Calculated properties

Q: What does DFT-r2SCAN give for TaGe2 (P6222) (remark: without LO-TO splitting)?
A: The highest zone-center phonon is 250 cm⁻¹.

Q: What does rVV10 give for SbOCl₂Br (No. 12) (remark: without LO-TO splitting)?
A: The highest zone-center phonon is 670 cm⁻¹.